Q: What does r²SCAN give for the (100) face of BeMoO₄ (beryllium molybdate) (I4̄)?
A: The ionization potential is 8.73 eV.